RhCo2Ir9 [P4/mmm] | r2SCAN meta-GGA | ΔEf: 0.08 eV/atom
NiAgRh5 [R3m, no. 160] | DFT (PBEsol) | ΔEf: 0.09 eV/atom